Calculated properties

| Formula | Space group | System | Method | Remark | Result | observed |
|---|---|---|---|---|---|---|
| TaWTe4 | P-6m2 | -3% biaxial strain in the (0001) plane | rev-vdW-DF2 | - | atomic volume 25 A^3/atom | - |
| TiNbC2 | P4/mmm | - | r2SCAN | - | atomic volume 11 A^3/atom | - |
| FeBi2ScO6 | R3 | - | PBEsol | not the ground state | heat of formation -1.8 eV/atom | - |
| VTiSi2 | Pmm2 | +2.4% biaxial strain in the (010) plane | r2SCAN | - | calculated band gap 0.0 eV | - |
| SnIn2Pd9 | P-3m1 | on the lattice of Ag9In2Sn | SCAN | doubtful | density of states within about 0.4 eV of the Fermi energy 0.618 states/eV per atom | - |
| Al8Co3Ru5 | Pmmm | - | PBEsol | - | density of states within about 0.4 eV of the Fermi energy 0.613 states/eV per atom | - |
| TiZr3S4Se4 | P3m1 | - | PBE | doubtful: it includes the strain energy of another functional's geometry | heat of formation -1.4 eV/atom | - |
| Zn8S2Se3Te3 | Pm | -4.5% biaxial strain in the (001) plane, other dimensions held | PBEsol | doubtful: the gap is so narrow that the bands may be inverted | average electron effective mass 0.09 mₑ | - |
| HfCl3 | P63/mcm | - | LDA | doubtful | density of states within about 0.2 eV of the Fermi energy 0.379 states/eV per atom | - |
| Mo2W2Se5Te3 | P3m1 | - | rev-vdW-DF2 | - | calculated minimum direct band gap 0.795 eV | - |
| Na3SbAs2Cl2 | Fmm2 | at 4.5 GPa | MACE-MPA-0 (machine-learned potential) | doubtful: it relaxed to a cell whose proportions differ from the given one's by over 8% | atomic volume 22 A^3/atom | - |
| pyrochlore Zr2La2O7 | - | - | PBEsol | - | unit-cell parameter a 10.74 angstrom; crystal density 6.139 g/cm3; mean nearest-neighbour (NN) spacing 2.159 angstrom; minimum first-shell coordination distance d_min of La 2.325 angstrom; longest La–neighbour distance in the first coordination sphere 2.611 angstrom | a = 10.786 Å (pyrochlore, single crystal, X-ray diffraction), density 6.05 g/cm³ |
| Sr2H2ClBr | P4mm | at 8 GPa | PBEsol | - | softest optical mode frequency at q = 0 (negative if unstable) 105.0 cm⁻¹; ⟨ε_∞⟩ 4.228; static refractive index n(0) averaged over directions 2.056; n_e − n_o 0.012 | - |
| Ru3HgC | Pm-3m | -3% uniaxial strain along [110] | PBE | - | calculated band gap 0.0 eV | - |
| ordered CsI0.5Br0.5 | Fm-3m | +0.8% biaxial strain in the (001) plane | PBE | - | ΔE vs. the undeformed cell 0.492 meV atom⁻¹; average in-plane stress (σ_xx + σ_yy)/2 (tensile > 0) 0.204 GPa | - |
| RbCuTe | P4/nmm | +1% biaxial strain in the (001) plane | PBEsol | without LO-TO splitting | highest phonon wavenumber at q = 0 (without LO–TO splitting) 126 cm⁻¹ | - |
| Sb2O2ClBr | - | sheet | PBEsol+D3 | - | EA 4.9 eV | - |
| CrPC | R-3m | at 2 GPa | vdW-DF-C09 | - | atomic volume 10 A^3/atom | - |
| RhCo | R-3m | -3% biaxial strain in the (11-20) plane | MACE-MPA-0 (machine-learned potential) | - | ΔE vs. the undeformed cell 34.61 meV atom⁻¹; average in-plane stress (σ_xx + σ_yy)/2 (tensile > 0) -14.79 GPa | - |
| Li5F3Cl2 | R-3m | - | r2SCAN | - | average electron effective mass 0.74 mₑ | - |
| Zn2MgTe3 | P3m1 | - | TASK | - | m_h* (harmonic average over directions) 0.333 mₑ | - |
| InCl | Cmcm | +2.4% uniaxial strain along [010], other dimensions held | PBEsol | - | mean nearest-neighbour (NN) spacing 2.844 angstrom; minimum first-shell coordination distance d_min of In 2.844 angstrom; longest In–neighbour distance in the first coordination sphere 3.440 angstrom | - |
| SrCaTi2O6 | Imm2 | - | LDA | - | heat of formation -3.6 eV/atom | - |
| CdBa3P2O | P4/mmm | - | r2SCAN | - | calculated minimum direct band gap 0.869 eV | - |
| ordered Zr0.5Ti0.5N | R-3m | - | r2SCAN | - | density of states within about 0.2 eV of the Fermi energy 0.393 states/eV per atom; mean Fermi velocity ⟨v_F⟩ 6.746 10⁵ m/s; total-energy difference E − E_C2/m -4.19 meV atom⁻¹ | - |
| ZrV6N7 | R-3 | - | r2SCAN | - | crystal density 6.355 g/cm3; mean nearest-neighbour (NN) spacing 1.940 angstrom; unit-cell parameter a 7.885 angstrom; unit cell dimension c 7.205 angstrom; average Zr-site bond length (6 nearest neighbors) 2.158 angstrom | - |
| TiSiC2 | P3m1 | +1.5% biaxial strain in the (0001) plane | PBEsol | - | softest optical mode frequency at q = 0 (negative if unstable) 106.6 cm⁻¹; ⟨ε_∞⟩ 12.79; static refractive index n(0) averaged over directions 3.576 | - |
| ScInN2 | R-3m | - | LDA | - | m_h* (harmonic average over directions) 0.409 mₑ | - |
| Ni4MnAg3 | I4/mmm | - | PBE | - | atomic volume 14 A^3/atom | - |
| rock-salt MgSe | - | - | r2SCAN | - | ⟨ε_∞⟩ 5.759 | electronic permittivity 5.9 (rock salt) |
| YSc4N5 | C2/m | - | PET-OMat-S (machine-learned potential) | - | atomic volume 12 A^3/atom | - |
| SnHfO4 | Pmmn | - | LDA | - | calculated minimum direct band gap 1.653 eV | - |